r²SCAN gives an O atom (neighbours Ga at 1.84 Å (which has 4 O), Zn at 1.97 Å (4 O), In at 2.08 Å (3 O); 2.93 Å from the defect) at an O vacancy holding one H (charge -1; as H on metal; the missing O was bonded to 1 In and 3 Zn; nearest metals In at 1.6 Å, In at 1.8 Å, Zn at 2.0 Å, Zn at 3.6 Å and In at 3.9 Å) in amorphous InGaZnO<sub>4</sub> cooled from the melt at 270 K/ps (remark: not checked against measurements; a learned potential made the glass; metals trap two of the electrons, and in HSE06 such forms are almost never as stable as charge +1; includes a lasting rearrangement of the glass; without the cell's charged background, about 0.2 eV higher per unit of positive charge; with the core hole its sign may differ) an O 1s binding energy shift in the initial-state approximation, relative to the O mean in the pristine film of 0.56 eV and a defect-induced initial-state shift in the O 1s binding energy of the same atom of 0.84 eV.